Simulation summary

We ran r2SCAN+D4 on La$_{2}$N in R$\bar{3}$m, #166 and found that its formation energy per atom is -1.1 eV/atom.
When CdGa$_{4}$As$_{4}$S in I$\bar{4}$, #82 is calculated with r²SCAN, the formation energy per atom is -0.4 eV/atom.
When CaPt$_{4}$Ga$_{2}$ in P4$_{2}$/mnm, #136 is calculated with r²SCAN, the formation energy per atom is -0.8 eV/atom.
When OsSbS in P2$_{1}$/c, #14 is calculated with r2SCAN+rVV10, the formation energy per atom is -0.3 eV/atom.
We ran r²SCAN on Li3AsO4 in Pmn21 and found that its formation energy per atom is -2.1 eV/atom. Measurements on it find a formation enthalpy of -1702.4 kJ/mol (298.15 K).
We ran r2SCANh on Ba$_{8}$Sr$_{8}$ThTi$_{15}$O$_{48}$ in Imm2, #44 and found that its formation energy per atom is -3.4 eV/atom.
When Cu$_{2}$BeSnTe$_{4}$ in I$\bar{4}$, #82 is calculated with HSE06+D3, the formation energy per atom is -0.2 eV/atom.
When AgHg$_{2}$AlS$_{4}$ in Pmn2$_{1}$, #31 is calculated with HSE, the formation energy per atom is -0.6 eV/atom.
We ran r²SCAN on La2Rh4Bi3 in Cmce and found that its formation energy per atom is -0.6 eV/atom.
We ran r²SCAN on MnSn$_{4}$Se$_{5}$ in I4, #79 and found that its formation energy per atom is -0.5 eV/atom.
When Na$_{7}$Sr$_{8}$Mn$_{8}$PdH$_{48}$ in P1, #1 is calculated with r²SCAN, the formation energy per atom is -0.3 eV/atom.
We ran r2SCAN+rVV10 on MnIn$_{36}$Te$_{18}$Se$_{17}$ in P3m1, #156 and found that its formation energy per atom is -0.5 eV/atom.
We ran r²SCAN on Ca$_{3}$GaAs$_{3}$ in Pnma, #62 and found that its formation energy per atom is -1.2 eV/atom.
When YRh$_{5}$ in P6/mmm, #191 is calculated with r²SCAN, the formation energy per atom is -0.3 eV/atom.
We ran r2SCAN+rVV10 on YNiBN in P4/nmm and found that its formation energy per atom is -1.3 eV/atom.
We ran r²SCAN on Hf$_{6}$Rh$_{7}$Al$_{16}$ in Fm$\bar{3}$m, #225 and found that its formation energy per atom is -0.9 eV/atom.